| crystal | space group | method | remark | result |
|---|---|---|---|---|
| tetragonal IrPd2Al2Pb | P4/nmm, tetragonal | DFT-r2SCAN | - | volumetric mass density 10.53 g cm⁻³; ΔE vs. competing phases 41 meV atom⁻¹; cohesive energy E_c 4.95 eV/atom; N(E_F) 0.26 per eV per atom |
| orthorhombic Zn2BeS3 | Cmc2_1, orthorhombic | DFT-HSE06 | - | calculated direct band gap 4.34 eV |
| cubic CaPtTe | F-43m, cubic | DFT-r2SCAN | - | volumetric mass density 8.25 g cm⁻³; cohesive energy E_c 4.44 eV/atom; N(E_F) 0.015 per eV per atom |
| cubic BaAgAsS3 | P2_13, cubic | DFT-HSE06 | - | calculated direct band gap 3.64 eV |
| cubic Sr3Cu2F12 | Ia-3d, cubic | DFT-r2SCAN | - | G 23 GPa; Young's modulus of elasticity 59 GPa |
| SrNi2P4 | I4/mmm | DFT-r2SCAN | - | volumetric mass density 4.62 g cm⁻³; ΔE vs. competing phases -26 meV atom⁻¹; cohesive energy E_c 4.25 eV/atom; N(E_F) 0.30 per eV per atom |
| monoclinic ordered K0.25Na0.75GaTe2(001) | Cc, monoclinic | band alignment in G0W0 (on r2SCAN's bands) | from the mean of two faces 0.4 eV apart | quasiparticle ionisation energy (IE) from G_0W_0 6.07 eV; electron affinity χ at the G_0W_0 level 3.78 eV; G0W0 driving force for photocatalytic hydrogen evolution at pH 7 0.25 eV; G0W0 driving force for oxygen evolution at pH 7 0.82 eV; lower of the G0W0 driving forces for HER and OER on the most stable facet at pH 7 0.25 eV |
| orthorhombic Ba2Sc2O5(210) | Pbam, orthorhombic | DFT-r2SCAN | - | surface energy 0.95 J/m² |